Simulation summary

| crystal | case | theory | remark | carbon 1s ionisation energy referred to the adsorbate-free surface's vacuum level after calibration against a single measured line [eV] |
|---|---|---|---|---|
| SiO2 (amorphous, 4.1 surface OH per nm²) | C atom (in a molecule with no bond to the surface; bonded to 3 H and Hf; C-Hf 2.27 Å) of intact adsorbed HfCp2Me2, surface coverage 0.69 nm⁻² | r2SCAN ΔSCF on r2SCAN+rVV10 geometries | its lab check passed, but had no case like this; one small patch, and a learned potential made the glass; the surface is metastable, as it has a lower form | 288.59 |